DFT results

At the HSE level, a TiBa2S3Se(010) slab (Immm) (7.3 Å film) shows an ionization energy of 4.72 eV.

According to r²SCAN, the (100) surface of SiSn (Pmna) (4.2 Å film, hydrogen-capped) has an ionization energy of 5.13 eV.

According to r²SCAN, a sheet of WMoS4 has an ionization energy of 5.99 eV.

At the r²SCAN level, the (0001) facet of chrome carbide (Cr3C2) (R-3c) (6.8 Å film) shows an ionization energy of 5.91 eV.

According to r²SCAN, a SnPb4Se5(100) slab (C2/m) (6.2 Å film) has an ionization energy of 4.49 eV.

According to GGA-PBEsol, a Zn2HgO3(010) slab (Fdd2) (5.1 Å film) has an ionization energy of 5.86 eV.

At the GGA-PBEsol level, a HfTlSe2Cl(010) slab (P2_1/m) (11.3 Å film) shows an ionization energy of 5.49 eV.

At the r2SCAN+SOC level, an ordered Sc0.6Ga0.4N(010) slab (Immm) (8.9 Å film) shows an ionization energy of 4.23 eV.

At the HSE level, a perite BiPbO2Cl(110) slab (5.1 Å film) shows an ionization energy of 5.99 eV.

At the MGGAC level, a TiInF5(010) slab (Imm2) (13.4 Å film) shows an ionization energy of 6.68 eV.

According to LDA, a Cd3PbSe2Te2(010) slab (Amm2) (15.1 Å film) has an ionization energy of 5.31 eV.

At the GGA-PBEsol level, a SrRbSb(100) slab (P4/nmm) (11.2 Å film) shows an ionization energy of 3.05 eV.

According to r²SCAN, a β-TaNO(100) slab (P2_1/c) (4.9 Å film) has an ionization energy of 6.88 eV.

According to r²SCAN, a BiAgSF2(100) slab (Cmcm) (7.6 Å film) has an ionization energy of 6.30 eV.

According to r²SCAN, a BiRuPb2O6(001) slab (P2_1/c) (8.3 Å film) (remark: not the ground state) has an ionization energy of 4.52 eV.

At the r²SCAN level, a Ca3STe2(11-20) slab (P-3m1) (4.3 Å film) shows an ionization energy of 5.02 eV.

At the HSE level, the (11-20) surface of LiO (P-6m2) (7.8 Å film) shows an ionization energy of 4.90 eV.

According to HSE, an AlCoF6(10-10) slab (R-3) (4.3 Å film) (remark: doubtful: the cells may differ in a second way, such as a distortion that only some of them made, so their differences needn't come from the stated change) has an ionization energy of 11.24 eV.

At the r²SCAN level, an AlGa4P3As2(11-20) slab (R3m) (3.9 Å film) shows an ionization energy of 5.78 eV.

According to HSE, an AlAuS2(001) slab (C2/c) (11.7 Å film) has an ionization energy of 6.19 eV.

At the HISS level, a sheet of Sn2CdPbS4 (Pm) (2 layers) (remark: doubtful) shows an ionization energy of 2.93 eV.

According to GGA-PBEsol, the (100) surface of PbSbO2I (Cmcm) (8.6 Å film) has an ionization energy of 5.87 eV.

According to revTPSS, the (100) surface of IrSiTe (P21/c) (11.5 Å film) has an ionization energy of 5.05 eV.

According to sX-LDA, the (10-10) surface of KBiS2 (P-3m1) (7.0 Å film) has an ionization energy of 5.75 eV.